DFT results

the reaction Ir(cyclo[CCHCHCHCH])(C2H4)2* → Ir(C2H4)2* + cyclo[CCHCHCHCH]* on Ir(211) by harmonic transition-state theory on optB88-vdW//rev-vdW-DF2 (remark: the same calculation in rev-vdW-DF2 missed its lab check on barriers; an adsorbate's ring lies on the surface, and has nearly left its metal; the barrier may be too low, as DFT didn't follow the whole path) -> log10 kf(200 °C) in s⁻¹ 5.7, log10 kf(300 °C) in s⁻¹ 6.8, log10 kf(400 °C) in s⁻¹ 7.7
CH3CH2I* → CH2CH2I* + H* step on ruthenium(0001) carrying 1.9 preadsorbed 1,3-cyclohexadiene (chd) molecules per nm², 1.59 nm² cell, chd: 1,3-cyclohexadiene by harmonic transition-state theory on r2SCAN+rVV10//rev-vdW-DF2 (remark: the same calculation in rev-vdW-DF2 missed its lab check on clean surfaces' barriers; only an estimate, as no saddle converged; may be too fast, as any rise to the separated fragments isn't counted; a reactant or product has no intact minimum; further bonds break past the saddle) -> log10 kf(200 °C) in s⁻¹ 3.9, log10 kf(300 °C) in s⁻¹ 5.4, log10 kf(400 °C) in s⁻¹ 6.4
reaction C2H2* → 2 CH* on Al/Cu-terminated θ-CuAl2(101) by harmonic transition-state theory on r2SCAN+rVV10//rev-vdW-DF2 (remark: the same calculation in rev-vdW-DF2 missed its lab check on barriers; the saddle has no imaginary mode on a rigid slab) -> log10 kf(200 °C) in s⁻¹ -4.5, log10 kf(300 °C) in s⁻¹ -1.5, log10 kf(400 °C) in s⁻¹ 0.7, log10 kb (s⁻¹ per site, unit coverages) at 300 °C 4.9, log10 of the reactive uptake coefficient per gas-surface collision at T = 300 °C -0.1
elementary step RuCl2(CO)3* ⟶ RuCl2(CO)2* + CO* on RuAl(100) (Al termination) precovered with 1.9 CH3CH(CH2)CH3/nm², 1.07 nm² surface supercell by harmonic transition-state theory on optB88-vdW//rev-vdW-DF2 (remark: the same calculation in rev-vdW-DF2 missed its lab check on clean surfaces' barriers; it may split as it lands; may be too fast, as any rise to the separated fragments isn't counted) -> log10 kf(200 °C) in s⁻¹ 1.9, log10 kf(300 °C) in s⁻¹ 3.5, log10 kf(400 °C) in s⁻¹ 4.7
the reaction Ni(Me-amd)2* → Ni(Me-amd)* + Me-amd* on Al-terminated Ni2Al3(10-11), Me-amd: N,N'-dimethylacetamidinate by harmonic transition-state theory on r2SCAN+rVV10//rev-vdW-DF2 (remark: the same calculation in rev-vdW-DF2 missed its lab check on barriers; no saddle, as the path falls straight to the products) -> log10 kf(200 °C) in s⁻¹ 11.4, log10 kf(300 °C) in s⁻¹ 11.6, log10 kf(400 °C) in s⁻¹ 11.7, log10 kb (s⁻¹ per site, unit coverages) at 300 °C 1.4, log10 of the reactive uptake coefficient per gas-surface collision at T = 300 °C 0.0
reaction HfCp2* + H* → Hf(Cp)* + CpH* on Hf/N-terminated HfN(100) by harmonic transition-state theory on optB88-vdW//rev-vdW-DF2 (remark: the same calculation in rev-vdW-DF2 missed its lab check on barriers; only an estimate, as no saddle converged) -> base-10 logarithm of the per-site forward rate constant in s⁻¹ at 200 °C and unit coverages -15.6, base-10 logarithm of the per-site forward rate constant in s⁻¹ at 300 °C and unit coverages -10.5, base-10 logarithm of the per-site forward rate constant in s⁻¹ at 400 °C and unit coverages -6.9, log10 kb (s⁻¹ per site, unit coverages) at 300 °C -2.7
the reaction BF2* → BF* + F* on Rh(100) by harmonic transition-state theory on RPBE//rev-vdW-DF2 -> log10 kf(200 °C) in s⁻¹ 3.2, log10 kf(300 °C) in s⁻¹ 4.7, log10 kf(400 °C) in s⁻¹ 5.9, log10 kb (s⁻¹ per site, unit coverages) at 300 °C 6.8
the reaction N(CH3)2* → CH3NCH2* + H* on Co/Si-terminated CoSi(100) precovered with 12.8 Si per nm², 1.17 nm² cell by harmonic transition-state theory on RPBE//rev-vdW-DF2 (remark: the barrier may be too high, as the path starts above the reactants' lowest state; the surface itself rearranges) -> log10 kf(200 °C) in s⁻¹ -0.4, log10 kf(300 °C) in s⁻¹ 2.0, log10 kf(400 °C) in s⁻¹ 3.7
H atom transfer from adsorbed CH3CH(CH3)NCHCH to the Al-terminated NiAl(100) surface, leaving CH3C(CH3)NCHCH* by harmonic transition-state theory on r2SCAN+rVV10//rev-vdW-DF2 (remark: the same calculation in rev-vdW-DF2 missed its lab check on barriers) -> log10 kf(200 °C) in s⁻¹ 3.8, log10 kf(300 °C) in s⁻¹ 5.3, log10 kf(400 °C) in s⁻¹ 6.3, log10 kb (s⁻¹ per site, unit coverages) at 300 °C 6.5
the reaction Mo(PhEt)2* → Mo(PhEt)* + PhEt* on Mo(110) precovered with 0.6 PhEt per nm², 1.75 nm² cell, PhEt: ethylbenzene by harmonic transition-state theory on r2SCAN+rVV10//rev-vdW-DF2 (remark: the same calculation in rev-vdW-DF2 missed its lab check on clean surfaces' barriers; the path may rise further; only an estimate, as no saddle converged; may be too fast, as any rise to the separated fragments isn't counted) -> log10 kf(200 °C) in s⁻¹ 3.2, log10 kf(300 °C) in s⁻¹ 4.9, log10 kf(400 °C) in s⁻¹ 6.0
NiSi(010) surface step CH3CH(CH3)NH(ad) → CH3CH(CH3)N(ad) + H(ad) (Ni/Si-terminated, cell edges b < a < c) by harmonic transition-state theory on rev-vdW-DF2 (remark: this method missed its lab check on barriers) -> log10 kf(200 °C) in s⁻¹ 4.1, log10 kf(300 °C) in s⁻¹ 5.7, log10 kf(400 °C) in s⁻¹ 6.9, log10 kb (s⁻¹ per site, unit coverages) at 300 °C 2.7
reaction Hf(CH3O)(MeCp)2(CH3)* + H* → Hf(CH3O)(MeCp)2* + CH4* on Si-terminated HfSi(210) (axes b < c < a) by harmonic transition-state theory on r2SCAN+rVV10//rev-vdW-DF2 (remark: the same calculation in rev-vdW-DF2 missed its lab check on barriers) -> base-10 logarithm of the per-site forward rate constant in s⁻¹ at 200 °C and unit coverages -5.5, base-10 logarithm of the per-site forward rate constant in s⁻¹ at 300 °C and unit coverages -2.0, base-10 logarithm of the per-site forward rate constant in s⁻¹ at 400 °C and unit coverages 0.4, log10 kb (s⁻¹ per site, unit coverages) at 300 °C -11.0
reaction AlCpI* → Al(Cp)* + I* on Al/Co-terminated CoAl(110) by harmonic transition-state theory on rev-vdW-DF2 (remark: this method missed its lab check on barriers; an adsorbate's ring lies on the surface, and has nearly left its metal; close to its periodic image, so may depend on the cell's size; an earlier saddle may be higher) -> log10 kf(200 °C) in s⁻¹ 8.7, log10 kf(300 °C) in s⁻¹ 9.3, log10 kf(400 °C) in s⁻¹ 9.7
reaction Cu(CF2C(O)CHC(CF3)O)(hfac)* → Cu(hfac)* + CF2C(O)CHC(CF3)O* on Al/Cu-terminated η2-CuAl(001) (axes b < c < a), hfac: hexafluoroacetylacetonate by harmonic transition-state theory on rev-vdW-DF2 (remark: this method missed its lab check on barriers; the barrier may be too low, as DFT didn't follow the whole path) -> log10 kf(200 °C) in s⁻¹ 10.8, log10 kf(300 °C) in s⁻¹ 11.1, log10 kf(400 °C) in s⁻¹ 11.4, log10 kb (s⁻¹ per site, unit coverages) at 300 °C 2.7
TaNCl2* + CH3* formation from Ta(CH3)NCl2* on the (10-11) plane of ε-TaN with a terminating N layer by harmonic transition-state theory on RPBE//rev-vdW-DF2 (remark: an earlier saddle may be higher) -> log10 kf(200 °C) in s⁻¹ 5.4, log10 kf(300 °C) in s⁻¹ 6.7, log10 kf(400 °C) in s⁻¹ 7.5, log10 kb (s⁻¹ per site, unit coverages) at 300 °C 1.4
hexagonal MoSi2(10-11) surface reaction Si3H8(ad) + I(ad) → SiH3SiH2SiH2(ad) + HI(ad) (Si termination) by harmonic transition-state theory on optB88-vdW//rev-vdW-DF2 (remark: the same calculation in rev-vdW-DF2 missed its lab check on barriers; the surface itself rearranges; the barrier may be too low, as DFT didn't follow the whole path) -> base-10 logarithm of the per-site forward rate constant in s⁻¹ at 200 °C and unit coverages -2.1, base-10 logarithm of the per-site forward rate constant in s⁻¹ at 300 °C and unit coverages 0.3, base-10 logarithm of the per-site forward rate constant in s⁻¹ at 400 °C and unit coverages 1.9